wurtzite SiC, zinc substituting for silicon, 1/18 substitution
functional: DFT-PBEsol
substitution energy: 4.4 eV

Mg$_{3}$Zn$_{3}$S$_{5}$Se (0 1 0) (space group Cm, No. 8), 5.9 Å thick film
functional: hybrid DFT (HSE06)
E$_{vac}$ − E$_{VBM}$: 6.6 eV

Hf$_{2}$TaSSe$_{5}$ (space group Cm, No. 8)
functional: BEEF-vdW
remark: doubtful: it includes the strain energy of another functional's geometry
formation enthalpy: -1.1 eV per atom

SnReS$_{4}$ (space group Pmma, No. 51)
functional: DFT (LDA)
electronic density of states near the Fermi level (within about 0.4 eV): 0.386 states/eV per atom

FeRhCoGa (1 1 0) (space group F$\bar{4}$3m, No. 216), 4.1 Å thick film
functional: DFT-PBEsol
surface formation energy: 2.1 J/m^2

Sr2Ir2CuSi3 (space group Amm2)
functional: DFT-PBEsol
electronic density of states near the Fermi level (within about 0.4 eV): 0.424 states/eV per atom

Ir$_{4}$Pt$_{2}$Al$_{3}$Co$_{3}$ (space group I4/mmm, No. 139)
functional: DFT-PBEsol
formation enthalpy: -0.4 eV per atom

GeSi$_{12}$C$_{3}$ (space group P1, No. 1), neutral silicon vacancy (site 4 of 12), pure-element reservoirs, 32-atom supercell
functional: DFT-PBEsol
remark: doubtful: it relaxed to a cell whose proportions differ from the given one's by over 8%
defect formation enthalpy ΔH$_{f}$: 0.4 eV

Ge$_{2}$Sb$_{4}$SeTe$_{7}$ (space group Pm, No. 6), bromine substituting for tellurium (site 2 of 7), 1/14 substitution
functional: SevenNet-0 (machine-learned potential)
remark: doubtful: it includes the strain energy of another functional's geometry
substitution energy: -0.6 eV

ZnSeF (1 0 0) (space group C2, No. 5), 17.0 Å thick film
functional: r2SCAN+D3(BJ)-ATM
E$_{vac}$ − E$_{VBM}$: 5.9 eV

ZrTiFe$_{2}$H$_{2}$ (space group C2/m, No. 12)
functional: r2SCAN+rVV10
remark: doubtful: the cells may be in different spin or electronic states, so their differences needn't come from the stated change
volume: 10 Å³ per atom

Ti$_{2}$MnFe (1 1 0) (space group Fm$\bar{3}$m, No. 225), 4.1 Å thick film
functional: DFT-PBEsol
net spin moment: 0.6 Bohr magnetons per atom

Ti$_{3}$CrN$_{4}$ (11$\bar{2}$0) (space group R$\bar{3}$m, No. 166), 7.4 Å thick film
functional: DFT-PBEsol
remark: doubtful
electronic density of states near the Fermi level (within about 0.2 eV): 0.462 states/eV per atom
DOS spin polarization near E$_{F}$: -2.54 %

Sr3Bi2 (space group P-3m1)
functional: r2SCAN+SOC
computed minimum direct band gap: 0.491 eV

Sr$_{2}$MgPoO$_{6}$ (space group C2/m, No. 12), neutral strontium vacancy, 30-atom supercell
functional: DFT (r2SCAN)
cell spin magnetic moment: 2 μ_B
highest spin moment of any atom: 0.283 μ_B

Nb$_{3}$Mo (space group Fm$\bar{3}$m, No. 225), vanadium substituting for molybdenum, 1/8 substitution
functional: DFT (r2SCAN)
unit-cell edge length a: 6.506 Å
⟨d$_{NN}$⟩ (dopant site, 8-fold coordination): 2.820 Å
ΔV/V (per-atom volumes): -0.234 %

FeIn$_{3}$ (space group P4$_{2}$/mnm, No. 136)
functional: DFT (r2SCAN)
median optical excitation energy: 2.342 eV

ZrTiSiGe (space group Pm, No. 6), neutral zirconium on the titanium site (7-fold site), 32-atom supercell
functional: DFT (r2SCAN)
mean outward relaxation of the nearest neighbours around the defect: 0.051 Å
largest displacement magnitude among host-lattice atoms: 0.088 Å

HgZnS$_{2}$ (0 1 0) (space group Pmn2$_{1}$, No. 31), 8.0 Å thick film
functional: MS1
remark: doubtful: it includes the strain energy of another functional's geometry
surface formation energy: 0.2 J/m^2

Hf$_{3}$NbN$_{4}$ (11$\bar{2}$0) (space group R$\bar{3}$m, No. 166), 4.7 Å thick film
functional: DFT (r2SCAN)
electron work function: 3.6 eV

Bi2Te3, sheet
functional: DFT-PBEsol
EA: 4.2 eV

CsHSe (space group R3m, No. 160), neutral hydrogen vacancy, pure-element reservoirs, 36-atom supercell
functional: DFT (r2SCAN)
defect formation enthalpy ΔH$_{f}$: 1.2 eV

α′-Ag$_{3}$In, titanium substituting for indium, 1/8 substitution
functional: optB88-vdW
remark: doubtful: it includes the strain energy of another functional's geometry
substitution energy: 0.5 eV

Mn$_{2}$Fe$_{5}$Al (space group I4/mmm, No. 139)
functional: MACE-MPA-0 (machine-learned potential)
lowest ω$_{opt}$(Γ) (< 0 if imaginary): 137.6 cm⁻¹